First-principles data

| Compound | Space group | Case | Theory | Remark | Result | observed |
|---|---|---|---|---|---|---|
| Ti<sub>3</sub>Co<sub>3</sub>GeSi<sub>2</sub> | No. 189 | biaxial ε<sub>∥</sub> = +0.8%, (0001) plane | DFT (PBE) | - | V/N 13.4 Å3/atom | - |
| InGaNSb | No. 26 | -2% strain applied along the [001] axis | r2SCAN meta-GGA | - | lattice parameter a 3.992 Å; unit-cell edge length b 6.966 Å; cell length c 6.063 Å; crystal density 6.309 g cm⁻³; nearest-neighbor distance averaged over all atoms 2.198 Å; shortest bond length from Sb to its first coordination sphere 2.629 Å | - |
| Cu2PbSnTe5 | P3m1 | - | MACE-MPA-0 (machine-learned potential) | doubtful: it includes the strain energy of another functional's geometry | formation energy per atom -0.11 eV/atom | - |
| TiWSi<sub>4</sub> | No. 38 | - | PBE+rVV10L | - | electronic DOS in a window of about ±0.2 eV centered on the Fermi energy 0.576 states/eV per atom | - |
| diphosphorus triselenide (P<sub>2</sub>Se<sub>3</sub>) | No. 14 | +1.2% strain applied along the [100] axis | PBE+D3(BJ) | - | lattice parameter a 5.566 Å; unit-cell edge length b 13.23 Å; cell length c 8.257 Å; crystal density 4.025 g cm⁻³; nearest-neighbor distance averaged over all atoms 2.304 Å; shortest bond length from P to its first coordination sphere 2.294 Å | - |
| PtPdGeSi | No. 26 | - | DFT (PBEsol) | - | formation energy per atom -0.59 eV/atom | - |
| MgHgIn<sub>4</sub>S<sub>8</sub> | No. 216 | biaxial ε<sub>∥</sub> = +4.5%, (110) plane | r2SCAN meta-GGA | - | V/N 24.2 Å3/atom | - |
| KAg<sub>2</sub>PS<sub>4</sub> | No. 121 | biaxial ε<sub>∥</sub> = +3%, (100) plane | DFT (PBE) | - | conduction-band effective mass 0.24 m_e | - |
| Sn<sub>3</sub>Ge<sub>2</sub>Si | No. 8 | - | DFT-LDA | - | electronic DOS in a window of about ±0.2 eV centered on the Fermi energy 0.077 states/eV per atom | - |
| Sr<sub>2</sub>HfTiO<sub>6</sub> | No. 123 | P4/mmm chemical order, 33% hetero-pairs | DFT (PBEsol) | - | energy relative to the ordered Fm-3m structure 14.01 meV atom⁻¹ | - |
| GeSb2S2Te2 | Imm2 | - | r2SCAN meta-GGA | - | formation energy per atom -0.07 eV/atom | - |
| GePbC | No. 156 | - | MACE-MPA-0 (machine-learned potential) | - | V/N 19.8 Å3/atom | - |
| SnSiO4 | P-421m | - | rigid-ion Morse (force field) | - | V/N 10.1 Å3/atom | - |
| Ba<sub>2</sub>NiMoO<sub>6</sub> | No. 225 | at the lattice parameters of Sr<sub>2</sub>NiMoO<sub>6</sub> | DFT (PBEsol) | - | nearest-neighbor distance averaged over all atoms 2.085 Å; mean Ba-site bond distance (CN = 12) 2.760 Å | - |
| InGa<sub>3</sub>Al<sub>2</sub>N<sub>6</sub> | No. 8 | - | revTPSS | - | computed E<sub>gap</sub> 1.55 eV | - |
| indium sesquioxide (In<sub>2</sub>O<sub>3</sub>) | No. 62 | - | r2SCAN meta-GGA | - | computed smallest direct gap 0.904 eV | In2O3 (Ia-3): band gap 2.6 eV |